Computed values

Calculations on a polar o-phase (Pca21) ZrO2 (101) film with 8 layers of metal ions and vacuum on both sides (polar c axis, coverage of 1 HF per 37 Å² on each face) with r2SCAN+rVV10 (remark: not checked against measurements; it may have no barrier to the lower form; only metastable) yield a bulk-referenced out-of-plane strain between cation planes 7 and 8 (labeled from the face with positive bound polarization charge) of -7.6 %.
Calculations on a free-standing (101) film of 8 cation layers cut from polar orthorhombic (Pca21) Hf0.5Zr0.5O2 (polar axis c, Hf and Zr in alternate planes, with 3 NH3 taken up on each face per 37 Å² cell) with r2SCAN+rVV10 (remark: not checked against measurements; it may have no barrier to the lower form; only metastable) yield a bulk-referenced out-of-plane strain between cation planes 7 and 8 (labeled from the face with positive bound polarization charge) of -3.4 %.